First-principles data

Within r²SCAN, tetragonal ScAg2Bi (space group P4/mmm, no. 123) is found to have a L* of 78, a CIELAB a* of 2, a CIE 1976 b* coordinate of 1 and a C*_ab of 2.

hexagonal TmMgIn (space group P-62m, no. 189) was studied in r²SCAN, where its L* equals 83, its CIELAB a* equals -1, its CIE 1976 b* coordinate equals 3 and its C*_ab equals 3.

tetragonal Y2Pd4ZnSn3 (space group P-4m2, no. 115) was studied in r²SCAN, where its L* equals 74, its CIELAB a* equals 6, its CIE 1976 b* coordinate equals 9 and its C*_ab equals 11.

Within r²SCAN, tetragonal V3Mn2Fe (space group P4/mmm, no. 123) is found to have a L* of 75, a CIELAB a* of 0.00, a CIE 1976 b* coordinate of 0.00 and a C*_ab of 0.00.

Within r²SCAN, rhombohedral SrIrO3 (space group R-3c, no. 167) is found to have a L* of 63, a CIELAB a* of 1, a CIE 1976 b* coordinate of 3 and a C*_ab of 3.

Within r²SCAN, orthorhombic Ag2Se (space group P2_12_12_1, no. 19) is found to have a L* of 70, a CIELAB a* of -2, a CIE 1976 b* coordinate of -2 and a C*_ab of 3.

HfPtGe (space group Pnma) was studied in r²SCAN, where its L* equals 77, its CIELAB a* equals 1, its CIE 1976 b* coordinate equals 4 and its C*_ab equals 4.

tetragonal Y2OS (space group P4/nmm, no. 129) was studied in r²SCAN, where its L* equals 67, its CIELAB a* equals 6, its CIE 1976 b* coordinate equals -7 and its C*_ab equals 10.

Within r²SCAN, tetragonal Zr2Cu2Ag (space group P4/mbm, no. 127) is found to have a L* of 75, a CIELAB a* of 3, a CIE 1976 b* coordinate of -3 and a C*_ab of 4.

Within r²SCAN, Ca2Pd5Ga2Al (space group P4/mbm) is found to have a L* of 82, a CIELAB a* of 0.00, a CIE 1976 b* coordinate of 10 and a C*_ab of 10.

hexagonal LaNiPdAl (space group P6_3mc, no. 186) was studied in r²SCAN, where its L* equals 79, its CIELAB a* equals -5, its CIE 1976 b* coordinate equals 5 and its C*_ab equals 7.

Within r²SCAN, orthorhombic Sc3P (space group Pnma, no. 62) is found to have a L* of 73, a CIELAB a* of 3, a CIE 1976 b* coordinate of 9 and a C*_ab of 9.

Li3Sr2HgSb4 (space group P-4m2) was studied in r2SCAN+rVV10, where its L* equals 65, its CIELAB a* equals 1, its CIE 1976 b* coordinate equals -10 and its C*_ab equals 10.

Rh4Zn3Si (space group I4/mmm) was studied in r²SCAN, where its L* equals 76, its CIELAB a* equals -2, its CIE 1976 b* coordinate equals -1 and its C*_ab equals 2.

Within r²SCAN, BiF4 (space group I41/amd) is found to have a L* of 29, a CIELAB a* of -10, a CIE 1976 b* coordinate of -1 and a C*_ab of 10.

Ba2LaRh9 (space group R-3m) was studied in r²SCAN, where its L* equals 82, its CIELAB a* equals -1, its CIE 1976 b* coordinate equals 5 and its C*_ab equals 5.